bare Mo(110), band of the bend of NH bonded to two Mo and N (the lower in wavenumber of 2 such; one mode per cell) at the reacting site after the step N2H4 → NHNH2* + H* (N2H4 dissociates at a bond to H), 1.1 nm² cell | PBEsol (remark: such values missed their lab check in r2SCAN+rVV10; the product may have lower forms) | harmonic frequency 677 1/cm
polar orthorhombic (Pca21) ZrO2 with Nb on 6.25% of the cation sites and N on 3.12% of the anion sites, stress-free, one quasi-random Zr30Nb2O62N2 cell, uniform polarization reversal with oxygen crossing the cation planes, through Pbcm | r²SCAN+rVV10 | mean anion–cation relative displacement 0.691 Å | effective charge of an anion over its travel -2.02 e
amorphous 1:3:6 indium-gallium-zinc oxide, O atom (bonded to 1 In, 1 Ga and 2 Zn; 3.85 Å from the defect) at interstitial H (charge -1; as a hydroxyl; nearest metals Zn at 2.3 Å, Zn at 2.5 Å, Ga at 2.6 Å, Ga at 2.6 Å and Zn at 2.7 Å) | r2SCAN (remark: such values missed their lab check; a learned potential made the glass; it may ionize in a larger cell; metals trap two of the electrons, and in HSE06 such forms are almost never as stable as charge +1) | ¹⁷O C_Q 2.57 MHz | η (EFG) 0.79
amorphous In-Zn oxide (In:Zn = 5:1), defect-free, quenched sample 7 | HSE06 ΔSCF on r²SCAN geometries (remark: such values missed their lab check; a learned potential made the glass) | shift of the mean ΔBE (O 1s − In 3d) from its value in crystalline In₂O₃ -0.14 eV | shift of the mean ΔBE (O 1s − Zn 2p) from its value in crystalline ZnO -0.51 eV
hydroxylated (1̄11) face of monoclinic-phase HfO₂ bearing 2.3 terminal and 2.3 bridging OH groups per square nanometer, C atom (in C5O5W; bonded to O and W; C-O 1.15 Å, C-W 1.97 Å) of the adsorbed product of the step W(CO)6 → W(CO)5* + CO, coverage 0.76 per nm² | PBEsol ΔSCF on r²SCAN+rVV10 geometries (remark: its lab check passed, but had no case like this; the product may have lower forms) | BE(C 1s) relative to E_vac of the surface prior to adsorption (single-line experimental calibration) 291.42 eV
IrH(CO)4 adsorbed on Ir(111) precovered with 7.8 O per nm², 1.03 nm² cell | r²SCAN+rVV10//rev-vdW-DF2 (remark: the same calculation in rev-vdW-DF2 missed its lab check on clean surfaces; the layer rearranges into a higher form than its reference, and a lower one may exist; an adsorbed state may be short-lived) | Ead (negative = bound) -1.69 eV
Cd/1T-PtS₂ monolayer with one upper-face S monovacancy (one Cd atom, no substrate), where it lands from below | r²SCAN+rVV10 | Bader charge of Cd 0.42 e | Hirshfeld spin moment of Cd 0.00 μB | M_tot 0.0 μB | minimum Cd–S distance 2.85 Å
low-density amorphous InGaZnO₄ (4.75 g/cm³), O atom (bonded to 2 In, 1 Ga and 1 Zn; to 1 In, 1 Ga and 1 Zn without the defect; 3.23 Å from the defect) at an O vacancy (charge 0; the missing O was bonded to 2 In and 1 Ga; nearest metals Ga at 1.4 Å, In at 2.0 Å, In at 2.0 Å, Ga at 3.1 Å and Zn at 3.1 Å) | r2SCAN (remark: not checked against measurements; a learned potential made the glass; with the core hole its sign may differ) | initial-state contribution to the O 1s binding energy shift from the average over O atoms in the defect-free film 0.05 eV | initial-state O 1s core-level binding energy shift relative to the same atom in the defect-free structure -0.16 eV
monoclinic ZrO₂ in P2₁/c, chlorine–yttrium complex (Cl_O–Y_Zr), charge -1, spin 1/2, on the O site with 3 Zr at a mean 2.09 Å, about C1 symmetry, nucleus: O with 4 Zr at 2.15 to 2.29 Å, 3.76 Å from the atom with the most spin | HSE06 | ¹⁷O A-tensor eigenvalue of smallest magnitude 1.53 MHz | ¹⁷O A-tensor eigenvalue of intermediate magnitude 1.70 MHz | principal component of A(¹⁷O) with the largest absolute value -5.40 MHz | core-polarization contribution to the ¹⁷O isotropic hyperfine coupling constant 1.50 MHz
amorphous 2:3:1 indium-gallium-zinc oxide, Zn atom (bonded to 4 O at 1.90 to 2.14 Å), defect-free, quenched sample 5 | r²SCAN with semicore states (remark: such values missed their lab check; a learned potential made the glass) | electric quadrupole interaction constant C_Q(⁶⁷Zn) -33.3 MHz
breaking of the silicon-silicon bond in Si(OH)F₂-SiH₃ (a molecular model of silicon) by HF under aqueous conditions, 3 further explicit waters, etchant at 1 mol/L, associative path | DLPNO-CCSD(T)/CBS//B3LYP-D4 plus ωB97M-V/SMD solvation (remark: this method missed its lab check) | relative free energy of the product complex (PC) at 25 °C, with the sum of the isolated reactants set to zero -93.3 kJ/mol
(101̄0)-oriented LaCl₃ surface, reaction La(acnac)2* + Cl* + Hacnac(g) → La(acnac)3* + HCl(g) (acnac = 4-iminopent-2-en-2-olate) at a top La atom (originally bonded to 8 Cl), 1.96 nm² cell | RPBE//r²SCAN+rVV10 (remark: not checked against measurements; a state may be metastable) | reaction energy of ligand uptake 1.22 eV
phosphorus adatom on copper (110) | RPBE (remark: the same calculation in r2SCAN+rVV10 missed its lab check on barriers) | lowest-barrier direction's hop activation energy 0.391 eV | ΔE_hop, second easiest direction 1.423 eV
second transition state for Si–O bond cleavage in Si(OH)₂F-OSi(OH)₃ (SiO₂ cluster model) by H₃PO₄ in aqueous solution, 4 further explicit waters, etchant at 1 mol/L, associative path; at this point: H transfer | ωB97M-V/SMD//B3LYP-D4 | Si-O WBO (bond to leaving group) 0.41 | IAO charge on the central Si atom 1.93 e | IAO charge q(O) of the leaving atom -0.92 e
gas-phase dissociative electron attachment e⁻ + Zr(OMe)3(OSiMe3) → Zr(OMe)2(OSiMe3)⁻ + OCH3 | r²SCAN-D4//ωB97X-D3(BJ) (remark: not checked against measurements) | thermodynamic threshold energy at 0 K 4.38 eV
amorphous In-Zn oxide (In:Zn = 1:1), O atom (bonded to 2 In and 2 Zn; 2.63 Å from the defect) at an O vacancy (charge 0; the missing O was bonded to 4 In; nearest metals In at 1.4 Å, In at 2.0 Å, In at 2.4 Å, In at 2.5 Å and Zn at 3.3 Å) | HSE06 on r²SCAN geometries (remark: such values missed their lab check; a learned potential made the glass) | ¹⁷O C_Q 2.03 MHz